DFT results

With DFT-r2SCAN, we obtain for the 99Ru Mössbauer spectrum of ZnRuO4 (P2/c) an isomer shift against Ru metal (Ru) of 0.26 mm/s, a quadrupole coupling (Ru) of -0.75 mm/s, a field gradient Vzz (Ru) of -9.73 ×10²¹ V/m² and a field gradient's asymmetry (Ru) of 0.08.